Calculated properties

the gas-phase dissociative ionization e⁻ + GaMe3(C2H4) → GaMe2(C2H4) + CH3⁺ + 2 e⁻ was studied in B2GP-PLYP-D3(BJ)//ωB97X-D3(BJ) (remark: not checked against measurements), where its thermochemical threshold energy at 0 K equals 12.47 eV.
the gas-phase dissociative electron attachment e⁻ + RhCp(PH3) → Rh(PH3)⁻ + Cp was studied in PBE0-D3(BJ)//ωB97X-D3(BJ) (remark: not checked against measurements; a ground state's spin is unsure), where its thermochemical threshold energy at 0 K equals 2.51 eV.
Within CCSD(T)//ωB97X-D3(BJ), the gas-phase DEA reaction MoHF<sub>2</sub> + e⁻ → MoF<sub>2</sub> + H⁻ (remark: not checked against measurements) is found to have a thermochemical threshold energy at 0 K of 1.95 eV.
the gas-phase ion-pair formation e⁻ + AlMe2(StBu) → AlMe2⁺ + StBu⁻ + e⁻ was studied in r²SCAN-D4//ωB97X-D3(BJ) (remark: not checked against measurements), where its thermochemical threshold energy at 0 K equals 8.13 eV.
Within B2GP-PLYP-D3(BJ)//ωB97X-D3(BJ), the gas-phase electron-impact dissociative ionization AsF<sub>3</sub> + e⁻ → F⁺ + AsF<sub>2</sub> + 2e⁻ (remark: not checked against measurements) is found to have a thermochemical threshold energy at 0 K of 22.30 eV.
Within B2GP-PLYP-D3(BJ)//ωB97X-D3(BJ), the gas-phase ion-pair formation e⁻ + SnI3 → SnI2⁺ (rearranged) + I⁻ + e⁻ (remark: not checked against measurements) is found to have a thermochemical threshold energy at 0 K of 6.77 eV.
the gas-phase EI fragmentation InHI<sub>2</sub> + e⁻ → [InHI]⁺ + I + 2e⁻ was studied in B2GP-PLYP-D3(BJ)//ωB97X-D3(BJ) (remark: not checked against measurements), where its thermochemical threshold energy at 0 K equals 9.84 eV.
the gas-phase electron-impact dissociative ionization ZrS<sub>2</sub> + e⁻ → S⁺ + ZrS + 2e⁻ was studied in PBE0-D3(BJ)//ωB97X-D3(BJ) (remark: not checked against measurements; a ground state's spin is unsure), where its thermochemical threshold energy at 0 K equals 15.52 eV.